Simulation summary

r2SCAN+rVV10 run on Fm-3m Ag(110) on Pbcn CaB2O4(001) (remark: this method failed a lab check: work of separation) finished: work of interfacial separation = 0.481 J/m^2
r2SCAN+rVV10 run on rhombohedral LiCoO2(10-14) on chalcopyrite AgInTe2(001) finished: work of interfacial separation = 0.423 J/m^2, minimum distance across the interface d_min = 2.26 Å, interface dipole potential = -1.04 eV
r2SCAN+rVV10 run on fcc Ni(111) on tetragonal VNi3(112), lattice match 2 finished: work of interfacial separation = 5.21 J/m^2, minimum distance across the interface d_min = 2.44 Å, contact potential difference Φ(Ni) − Φ(VNi3) = -0.249 eV
r2SCAN+rVV10 run on Ru(0001) on SrO(001) finished: interface spacing = 2.52 Å
r2SCAN+rVV10 with HSE06 band edges run on C2/m TaSb2(001) on Fm-3m Rb2Te(111) (remark: this method failed a lab check: a barrier's change between two metals on one substrate) finished: n-SBH = 1.30 eV, p-SBH = 1.22 eV
r2SCAN+rVV10 with HSE06 band edges run on trigonal Hf2N2S(0001)/cuprite Cu2O(111) heterojunction finished: valence band offset (Hf2N2S relative to Cu2O) = -0.311 eV, conduction band offset (Hf2N2S relative to Cu2O) = -0.514 eV
r2SCAN run on La2HgO4 (Pnma) finished: ρ = 7.00 g/cc, ΔE vs. competing phases = 58 meV/atom, cohesive energy per atom = 5.58 eV per atom
r2SCAN+rVV10 run on cubic TiN(100) on orthorhombic PbBr2(100) (remark: this method failed a lab check: work of separation) finished: work of interfacial separation = 0.694 J/m^2
HSE06 with spin–orbit coupling run on junction between GaN and Ga0.75In0.25N, (10−10) orientation, at the in-plane lattice constant of Ga0.75In0.25N (remark: this method failed a lab check: barrier for holes) finished: valence band offset (GaN relative to Ga0.75In0.25N) = -0.0239 eV
r2SCAN+rVV10 run on cubic Ir(111) on trigonal Nd2O2S(0001) finished: minimum distance across the interface d_min = 2.12 Å, interface dipole potential = 1.72 eV
r2SCAN+rVV10 run on hexagonal Ti3Se4(10-10) on tetragonal Ga2AsP(100) [zincblende (110)] (remark: this method failed a lab check: work of separation) finished: work of interfacial separation = 1.12 J/m^2
r2SCAN+rVV10 run on C2/m Ni3Sn4(001) on Pm-3m ZrIr3(100) finished: work of interfacial separation = 4.50 J/m^2, minimum distance across the interface d_min = 2.62 Å, contact potential difference Φ(Ni3Sn4) − Φ(ZrIr3) = -0.693 eV
r2SCAN+rVV10 with HSE06 band edges run on CaFe2O4-type SrY2O4(001)/cubic SrF2(111) heterojunction finished: valence band offset (SrY2O4 relative to SrF2) = 3.30 eV, conduction band offset (SrY2O4 relative to SrF2) = -0.465 eV
r2SCAN+rVV10 run on orthorhombic GeAsSe(001) on PbFCl-type BaHCl(001) finished: work of interfacial separation = 0.208 J/m^2, minimum distance across the interface d_min = 3.42 Å, interface dipole potential = -0.194 eV
r2SCAN run on BaCu2S2 (I41/amd) finished: net spin moment = 0.00 μ_B/atom
r2SCAN+rVV10 run on cubic SrTiO3(110) on cubic Rb2SnCl6(110) finished: work of interfacial separation = 0.401 J/m^2, minimum distance across the interface d_min = 2.74 Å, interface dipole potential = 0.751 eV